- Ca11Sb10 (I4/mmm), no spin: r2SCAN+rVV10 volume 29.4 Å³ per atom
- Re₃FeB₄ (P-6m2, No. 187): DFT (r2SCAN) E_f -0.21 eV atom⁻¹
- HfNiGe (Pnma, No. 62): DFT (r2SCAN) magnetization M 0.00 μB per atom
- ordered Sn₀.₅Si₀.₅ (F-43m, No. 216): DFT (r2SCAN) E_f 0.15 eV atom⁻¹
- Mg₂ZrAu (Pnma, No. 62): DFT (r2SCAN) volume 20.8 Å³ per atom
- Fe₃GaRh₂O₉(10-10) surface (P6₃/mcm, No. 193): r2SCAN+U specific surface energy 1.47 J/m2
- SrLa2GeO6 (Pna21), no spin: r2SCAN+U calculated direct gap E_g^dir 4.22 eV
- SrCaVWO₆ (P-1, No. 2): hybrid DFT (HSE06) magnetization M 0.00 μB per atom
- Co₂Ru₅ (Cm, No. 8): DFT (r2SCAN) volume 12.8 Å³ per atom
- TaVGe₂ (Cmcm, No. 63): DFT (r2SCAN) volume 15.8 Å³ per atom
- Ga(HF₂)F₂ (Immm, No. 71): r2SCAN+rVV10 theoretical density 3.57 g/cm^3, energy above the convex hull of competing phases 106 meV per atom, E_coh 3.90 eV atom⁻¹
- Na21CaZr12O35(NO2) (Pm): hybrid DFT (HSE06) magnetization M 0.00 μB per atom
- BaO (F-43m, No. 216): r2SCANh magnetization M 0.00 μB per atom
- NbInSn (P-1, No. 2): DFT (r2SCAN) magnetization M 0.00 μB per atom
- AgCuHgSiS₄ (I-4, No. 82): DFT (r2SCAN) E_f -0.45 eV atom⁻¹
- Ti4O (Cmce): DFT (PBEsol) magnetization M 0.00 μB per atom
- InGe₃N₅ (Pm, No. 6): DFT (r2SCAN) theoretical density 5.65 g/cm^3, energy above the convex hull of competing phases 48 meV per atom, E_coh 4.32 eV atom⁻¹
- scheelite-type LuVO4 (I41/a), (213) surface: DFT (r2SCAN) specific surface energy 1.10 J/m2
- SrLa2CuO5 (C2/m): DFT (r2SCAN) theoretical density 6.13 g/cm^3, energy above the convex hull of competing phases 114 meV per atom, E_coh 5.89 eV atom⁻¹
- CrFeNi₂ (P-1, No. 2): DFT (r2SCAN) largest site-resolved magnetic moment 3.15 Bohr magnetons, net magnetization 1.10 T, magnitude of the spin polarization at the Fermi level 49 %
- Mg₂SiO₄(110) surface (Imma, No. 74): DFT (r2SCAN) specific surface energy 0.87 J/m2
- CaMgSi (F-43m): diffusion Monte Carlo on cohesion (with LDA's fixed nodes, against r2SCAN) diffusion Monte Carlo correction to the cohesive energy -0.21 eV atom⁻¹
- WNiRu (P4/nmm, No. 129): DFT (r2SCAN) magnetization M 0.00 μB per atom
- LaMg₂ScO₅ (P2₁/c, No. 14): DFT (r2SCAN) E_f -3.34 eV atom⁻¹